Compound; Symmetry; Method; Result; experimental value
Ba₂Mo₃O₁₀; C2/m; r2SCAN+U shifted to the HSE06 gap; "long-wavelength refractive index 2.48; high-frequency dielectric constant 6.16; refractive index at 589 nm 2.45; long-wavelength birefringence 0.212; Δn at 589 nm 0.387; E_onset (direct absorption, α = 1/μm) 1.43 eV"; -
Cs₄CdU₃O₁₂; Im-3m; r2SCAN shifted to the HSE06 gap; "long-wavelength refractive index 2.09; high-frequency dielectric constant 4.35; refractive index at 589 nm 2.15; Abbe number (νd) 21; E_onset (direct absorption, α = 1/μm) 3.96 eV; computed optical absorption onset relative to Eg 0.32 eV"; -
CaH₄P₂O₈; P-1; r2SCAN shifted to the HSE06 gap; "long-wavelength refractive index 1.58; high-frequency dielectric constant 2.49; refractive index at 589 nm 1.59; long-wavelength birefringence 0.056; Δn at 589 nm 0.057; Abbe number (νd) 86"; refractive index = 1.58 (triclinic, at 589 nm, middle principal value)
Na4GeO4; P-1; r2SCAN shifted to the HSE06 gap; "long-wavelength refractive index 1.59; high-frequency dielectric constant 2.52; refractive index at 589 nm 1.61; long-wavelength birefringence 0.008; Δn at 589 nm 0.008; Abbe number (νd) 37"; -
TlVTeO6; P312; r2SCAN shifted to the HSE06 gap; "long-wavelength refractive index 2.25; high-frequency dielectric constant 5.08; refractive index at 589 nm 2.49; long-wavelength birefringence 0.027; Δn at 589 nm 0.083; E_onset (direct absorption, α = 1/μm) 2.30 eV"; -
Np(OH)₂Cl; P2₁/m; r2SCAN shifted to the HSE06 gap; "long-wavelength refractive index 1.86; high-frequency dielectric constant 3.47; refractive index at 589 nm 1.89; long-wavelength birefringence 0.055; Δn at 589 nm 0.065; Abbe number (νd) 37"; -
Ba₂Pd(PO₄)₂; C2/m; r2SCAN shifted to the HSE06 gap; "long-wavelength refractive index 1.70; high-frequency dielectric constant 2.90; refractive index at 589 nm 1.73; long-wavelength birefringence 0.088; Δn at 589 nm 0.102; Abbe number (νd) 40"; -
Na₂CrH₂F₈; C2/m; r2SCAN+U shifted to the HSE06 gap; "long-wavelength refractive index 1.49; high-frequency dielectric constant 2.22; refractive index at 589 nm 1.51; long-wavelength birefringence 0.058; Δn at 589 nm 0.070; Abbe number (νd) 37"; -
C₂₆H₃₆NiO₄P₂; P-1; r2SCAN+rVV10 shifted to the HSE06 gap; "long-wavelength refractive index 1.73; high-frequency dielectric constant 3.00; refractive index at 589 nm 1.77; long-wavelength birefringence 0.220; Δn at 589 nm 0.251; Abbe number (νd) 23"; -
K₄Y₃NpSe₈; R-3m; r2SCAN+rVV10 shifted to the HSE06 gap; "long-wavelength refractive index 2.26; high-frequency dielectric constant 5.09; refractive index at 589 nm 2.50; long-wavelength birefringence 0.176; Δn at 589 nm 0.473; E_onset (direct absorption, α = 1/μm) 2.11 eV"; -
Cs₂LiV₃F₁₂; R-3; r2SCAN+U shifted to the HSE06 gap; "long-wavelength refractive index 1.53; high-frequency dielectric constant 2.33; refractive index at 589 nm 1.54; long-wavelength birefringence 0.048; Δn at 589 nm 0.045; Abbe number (νd) 37"; -
Na₄P₂Se₆; C2/m; r2SCAN+rVV10 shifted to the HSE06 gap; "long-wavelength refractive index 2.21; high-frequency dielectric constant 4.90; refractive index at 589 nm 2.33; long-wavelength birefringence 0.223; Δn at 589 nm 0.259; Abbe number (νd) 13"; -
Ba₂TiS₄; P2₁/m; r2SCAN+rVV10 shifted to the HSE06 gap; "long-wavelength refractive index 2.29; high-frequency dielectric constant 5.24; refractive index at 589 nm 2.43; long-wavelength birefringence 0.011; Δn at 589 nm 0.026; Abbe number (νd) 12"; -
C16H19BrN2O2; P21; r2SCAN+rVV10 shifted to the HSE06 gap; "long-wavelength refractive index 1.72; high-frequency dielectric constant 2.96; refractive index at 589 nm 1.75; long-wavelength birefringence 0.125; Δn at 589 nm 0.142; Abbe number (νd) 32"; -
Na₂TlMnCl₈; P-1; r2SCAN+U+rVV10 shifted to the HSE06 gap; "long-wavelength refractive index 1.88; high-frequency dielectric constant 3.55; refractive index at 589 nm 2.00; long-wavelength birefringence 0.211; Δn at 589 nm 0.288; E_onset (direct absorption, α = 1/μm) 2.35 eV"; -
Tl3CdFe2F9; C2; r2SCAN+U shifted to the HSE06 gap; "long-wavelength refractive index 1.81; high-frequency dielectric constant 3.27; refractive index at 589 nm 1.85; long-wavelength birefringence 0.004; Δn at 589 nm 0.005; E_onset (direct absorption, α = 1/μm) 4.82 eV"; -
Be2SnSiAs4; I-4; r2SCAN shifted to the HSE06 gap; "long-wavelength refractive index 3.20; high-frequency dielectric constant 10.2; refractive index at 589 nm 3.68; long-wavelength birefringence 0.087; Δn at 589 nm 0.139; E_onset (direct absorption, α = 1/μm) 1.99 eV"; -
Bi₃AlMo₂O₁₂; C2/c; r2SCAN shifted to the HSE06 gap; "long-wavelength refractive index 2.27; high-frequency dielectric constant 5.15; refractive index at 589 nm 2.36; long-wavelength birefringence 0.076; Δn at 589 nm 0.101; Abbe number (νd) 19"; -
Na₂LiNp₃Se₆; C2/m; r2SCAN+rVV10 shifted to the HSE06 gap; "long-wavelength refractive index 2.62; high-frequency dielectric constant 6.89; refractive index at 589 nm 3.09; long-wavelength birefringence 0.453; Δn at 589 nm 0.870; E_onset (direct absorption, α = 1/μm) 1.61 eV"; -
Cs₂TeBr₄Cl₂; I4/mmm; r2SCAN+rVV10 shifted to the HSE06 gap; "long-wavelength refractive index 2.13; high-frequency dielectric constant 4.52; refractive index at 589 nm 2.30; long-wavelength birefringence 0.156; Δn at 589 nm 0.248; Abbe number (νd) 7.0"; -
Ca₄PBr₅; C2/m; r2SCAN+rVV10 shifted to the HSE06 gap; "long-wavelength refractive index 1.96; high-frequency dielectric constant 3.86; refractive index at 589 nm 2.05; long-wavelength birefringence 0.032; Δn at 589 nm 0.055; Abbe number (νd) 13"; -
Rb2Tb2ZrS6; C2/m; r2SCAN+rVV10 shifted to the HSE06 gap; "long-wavelength refractive index 2.23; high-frequency dielectric constant 4.98; refractive index at 589 nm 2.38; long-wavelength birefringence 0.166; Δn at 589 nm 0.227; Abbe number (νd) 10"; -
RbCuRuF₆; C2/c; r2SCAN shifted to the HSE06 gap; "long-wavelength refractive index 1.76; high-frequency dielectric constant 3.11; refractive index at 589 nm 2.07; long-wavelength birefringence 0.183; Δn at 589 nm 0.497; E_onset (direct absorption, α = 1/μm) 2.43 eV"; -
Tl5Se2Br; I4/mcm; r2SCAN shifted to the HSE06 gap + SOC; "long-wavelength refractive index 3.57; high-frequency dielectric constant 12.8; refractive index at 589 nm 4.36; long-wavelength birefringence 0.035; Δn at 589 nm 0.252; E_onset (direct absorption, α = 1/μm) 0.86 eV"; -